Within GGA-PBE, FeCaOS in #63 is found to have a density of states within about 0.2 eV of the Fermi level of 0.603 states/eV per atom.

Within GGA-PBEsol, Cu2ZnP2 in #139 (at the lattice parameters of LiCu2P2) is found to have a density of states within about 0.2 eV of the Fermi level of 0.301 states/eV per atom, a Drude plasma energy (mean over directions) of 6.079 eV, a Drude plasma energy (in the basal plane) of 6.634 eV, a Drude plasma energy (along c) of 4.777 eV, a resistivity times mean free path, ρλ (mean over directions) of 10.98 10⁻¹⁶ Ω m² and a resistivity times mean free path, ρλ (in the basal plane) of 9.301 10⁻¹⁶ Ω m².

tetragonal Fe2BaAs2 in #139 (uniaxially strained by -0.8% along [001]) was studied in r2SCAN+SOC, where its density of states within about 0.2 eV of the Fermi level equals 0.571 states/eV per atom.

C15 NaAu2 was studied in revPBE, where its density of states within about 0.2 eV of the Fermi level equals 0.262 states/eV per atom.

Within GGA-PBE, RuVN in #119 is found to have a density of states within about 0.2 eV of the Fermi level of 0.837 states/eV per atom.

Within rSCAN, NiPdPtRu3 in #25 is found to have a density of states within about 0.2 eV of the Fermi level of 1.413 states/eV per atom.

Within WC, ordered Ga1.5Al0.5NP in #8 is found to have a density of states within about 0.2 eV of the Fermi level of 0.087 states/eV per atom.

Within LDA, ZrS in #129 (-2.25% equibiaxial strain in (001), other strain components zero) is found to have a density of states within about 0.2 eV of the Fermi level of 0.634 states/eV per atom, an energy relative to the unstrained cell of 22.82 meV/atom and a mean in-plane stress, positive in tension of -9.753 GPa.

AlBP2 in #164 (under 6 GPa pressure) was studied in PBE+D3(BJ), where its density of states within about 0.2 eV of the Fermi level equals 0.282 states/eV per atom.

Within GGA-PBEsol, NbTiSr2O6 in #87 ((001) in-plane biaxial strain of -3%) is found to have a density of states within about 0.2 eV of the Fermi level of 0.214 states/eV per atom, an energy relative to the unstrained cell of 24.43 meV/atom and a mean in-plane stress, positive in tension of -10.46 GPa.

Ru2PbBaO6 in #121 was studied in r²SCAN, where its density of states within about 0.2 eV of the Fermi level equals 0.274 states/eV per atom, its spin polarisation near the Fermi level equals -71.59 % and its largest spin moment on one atom equals 1.436 μB.

Within SCAN, SnAgIn3 in #8 is found to have a density of states within about 0.2 eV of the Fermi level of 0.385 states/eV per atom.

Within GGA-PBE, WP in #186 is found to have a density of states within about 0.2 eV of the Fermi level of 0.628 states/eV per atom and a mean Fermi velocity of 4.505 10⁵ m/s.

Within GGA-PBE, ordered Mo0.5W0.5N in #123 is found to have a density of states within about 0.2 eV of the Fermi level of 0.764 states/eV per atom and a mean Fermi velocity of 5.225 10⁵ m/s.

InBP2 in #115 was studied in PBEsol+D3(BJ) (remark: doubtful), where its density of states within about 0.2 eV of the Fermi level equals 0.033 states/eV per atom.

Within WC, ordered NiGe0.5Si0.5 in #26 is found to have a density of states within about 0.2 eV of the Fermi level of 0.292 states/eV per atom.

Bi2Sn6AuPd in #3 (+2.4% equibiaxial strain in (100), other strain components zero) was studied in GGA-PBEsol (remark: doubtful), where its density of states within about 0.2 eV of the Fermi level equals 0.408 states/eV per atom.

CuTiSb in #194 was studied in LDA, where its density of states within about 0.2 eV of the Fermi level equals 1.200 states/eV per atom.

Within WC, Hf2Ti3N5 in R-3m is found to have a density of states within about 0.2 eV of the Fermi level of 0.378 states/eV per atom.

MoNbN2 in #25 (at the lattice parameters of WMoN2) was studied in WC, where its density of states within about 0.2 eV of the Fermi level equals 0.398 states/eV per atom and its mean Fermi velocity equals 4.629 10⁵ m/s.

Ni2In-type Co2Ge (under 4.5 GPa pressure) was studied in LDA, where its density of states within about 0.2 eV of the Fermi level equals 1.071 states/eV per atom.

SbFe3O6 in #146 was studied in GGA-PBEsol, where its density of states within about 0.2 eV of the Fermi level equals 0.741 states/eV per atom, its spin polarisation near the Fermi level equals -20.73 % and its largest spin moment on one atom equals 3.555 μB.

ordered TaAs0.5P0.5 in #187 was studied in GGA-PBEsol, where its density of states within about 0.2 eV of the Fermi level equals 0.148 states/eV per atom, its shear modulus (Hill average) equals 124.9 GPa, its Young's modulus (Hill average) equals 310.7 GPa, its elastic constant C11 equals 288.0 GPa, its elastic constant C12 equals 115.8 GPa and its elastic constant C13 equals 161.3 GPa.

Al4NiRu in #166 was studied in SCAN, where its density of states within about 0.2 eV of the Fermi level equals 0.534 states/eV per atom.

Y4LaMg5 in #123 (uniaxially strained by -0.5% along [100]) was studied in GGA-PBEsol, where its density of states within about 0.2 eV of the Fermi level equals 1.222 states/eV per atom.

Within rSCAN, Ti2PdNiSi4 in Pm (+2.25% shear strain between [010] and [001]) (remark: doubtful) is found to have a density of states within about 0.2 eV of the Fermi level of 0.280 states/eV per atom.

Within r2SCAN+rVV10, PbSi3C3Sn in #156 is found to have a density of states within about 0.2 eV of the Fermi level of 0.192 states/eV per atom.

Within GGA-PBE, Ti2HfCN2 in #156 is found to have a density of states within about 0.2 eV of the Fermi level of 0.363 states/eV per atom.

Within r²SCAN, Sr2SbTaO6 in #123 (under 8 GPa pressure) (remark: doubtful) is found to have a density of states within about 0.2 eV of the Fermi level of 0.236 states/eV per atom.

CuNi2AuSn2 in P-3m1 (on the lattice of CuPd2AuSn2) was studied in r²SCAN, where its density of states within about 0.2 eV of the Fermi level equals 0.381 states/eV per atom.

WSSe in #10 (at the lattice parameters of CrSSe) was studied in vdW-DF-C09, where its density of states within about 0.2 eV of the Fermi level equals 0.315 states/eV per atom.

Within GGA-PBEsol, GaPS2Se2 in #10 is found to have a density of states within about 0.2 eV of the Fermi level of 0.324 states/eV per atom.